Computed values

At the r²SCAN+rVV10 level, the monoclinic IrLa4SSe2 (100) surface [P2/m, No. 10] (La-terminated, with La and IrSe beneath) shows a WF of 3.02 eV.
According to r2SCAN, the tetragonal PSn (101) surface (Sn-terminated, with P beneath) has a WF of 4.45 eV.
At the r2SCAN level, the cubic FeGeMn2 (111) surface [F-43m, No. 216] (Mn-terminated, with Ge beneath) shows a WF of 3.34 eV.
According to r2SCAN, the orthorhombic La3Pd5Si (010) surface [Imma, No. 74] (terminated by half a plane of Pd, with LaPdSi beneath) has a WF of 4.07 eV.
At the r2SCAN level, the tetragonal HfRu2Y (100) surface [P4/mmm, No. 123] (terminated by half a plane of Ru, with YHf beneath) shows a WF of 3.76 eV.
According to r2SCAN, the tetragonal CaLaMgZn (100) surface [P4mm, No. 99] (CaLa-terminated, with MgZn beneath) has a WF of 2.76 eV.
At the r2SCAN level, the cubic N7OTi8 (311) surface [Fm-3m, No. 225] (ON3-terminated, with Ti beneath) shows a WF of 4.20 eV.
At the r2SCAN level, the cubic La3Sn (110) surface [Pm-3m, No. 221] (terminated by half a plane of La, with LaSn beneath) shows a WF of 2.80 eV.
At the r2SCAN level, the orthorhombic S2SiY3 (001) surface [Immm, No. 71] (YS-terminated, with YSi beneath) shows a WF of 2.31 eV.
According to r²SCAN+rVV10, the orthorhombic AsBiSe (101) surface [Pnma, No. 62] (Se-terminated, with Bi beneath) has a WF of 4.64 eV.
According to r²SCAN+rVV10, the (10-14) surface of Sb16Se3 [R-3m] (ending in Sb over Sb, Sb, Se and Sb) has a WF of 4.39 eV.
At the r2SCAN level, the cubic MoN4Ti3 (210) surface [Pm-3m, No. 221] (terminated by half a plane of Ti2N2, with TiMoN2 beneath) shows a WF of 3.03 eV.
According to r2SCAN, the tetragonal BiInO6Ta (001) surface [P4_2nm, No. 102] (BiO2-terminated, with TaO2 beneath) has a WF of 5.25 eV.
According to r2SCAN, the B2 FeRh (110) surface (FeRh-terminated, with FeRh beneath) has a WF of 4.78 eV.
At the r2SCAN level, the (100) surface of Yb2MgSi2 [P4/mbm] (ending in Mg over Si) shows a WF of 3.81 eV.
At the r2SCAN level, the B2 CdY (100) surface [Pm-3m, No. 221] (Y-terminated, with Cd beneath) shows a WF of 3.04 eV.
According to r2SCAN, the tetragonal Al4Co5Si (100) surface [P4/mmm, No. 123] (terminated by 5 Co, with Al4Si beneath) has a WF of 4.33 eV.
According to r2SCAN, the (100) surface of PrTi2Al20 [Fd-3m] (ending in half a plane of Al over Al) has a WF of 4.20 eV.
At the r2SCAN level, the (211) surface of quadruple perovskite SrCu3Fe4O12 [Im-3] (ending in O over O and SrCuFe2) shows a WF of 4.79 eV.
At the r2SCAN level, the cubic Mg4P6Rh7 (100) surface [Im-3m, No. 229] (P-terminated, with Rh5P4 beneath) shows a WF of 5.08 eV.
At the r2SCAN level, the trigonal Ga2LaNi2Sc (10-11) surface [P-3m1, No. 164] (Sc-terminated, with Ni beneath) shows a WF of 2.80 eV.
At the r2SCAN level, the hexagonal CuSiTm (0001) surface [P6_3/mmc, No. 194] (Tm-terminated, with CuSi beneath) shows a WF of 3.38 eV.
At the r2SCAN level, the orthorhombic Ni3Ta (010) surface [Pmmn, No. 59] (TaNi-terminated, with 2 Ni beneath) shows a WF of 3.79 eV.
At the r2SCAN level, the cubic AlCo2V (111) surface [Fm-3m, No. 225] (V-terminated, with Co beneath) shows a WF of 3.39 eV.
At the r2SCAN level, the cubic Hf3NZn3 (110) surface [Fd-3m, No. 227] (Zn-terminated, with 2 Hf beneath) shows a WF of 3.77 eV.
At the r2SCAN level, the monoclinic GeSi3Ti4 (001) surface [P2_1/m, No. 11] (Ti-terminated, with Si beneath) shows a WF of 2.93 eV.
At the r²SCAN+rVV10 level, the monoclinic La6P2SbTe3 (100) surface [C2/m, No. 12] (La-terminated, with SbTe beneath) shows a WF of 3.19 eV.
According to r2SCAN, the tetragonal InMg (100) surface [P4/mmm, No. 123] (terminated by half a plane of Mg, with In beneath) has a WF of 3.69 eV.
At the r2SCAN level, the rhombohedral Ir3ScSi7 (10-11) surface [R-3c, No. 167] (terminated by half a plane of IrSi, with Si, Si, IrSi and Sc beneath) shows a WF of 4.62 eV.
At the r2SCAN level, the hexagonal NSn3Zr5 (0001) surface [P6_3/mcm, No. 193] (Zr3Sn3-terminated, with Zr2N beneath) shows a WF of 4.24 eV.
At the r2SCAN level, the (100) surface of SrCaPd2Sn4 [Amm2] (ending in half a plane of Sn over SrPd) shows a WF of 3.59 eV.
According to r2SCAN, the tetragonal AlCo3Ga2 (100) surface [P4/mmm, No. 123] (Ga2Al-terminated, with 3 Co beneath) has a WF of 3.88 eV.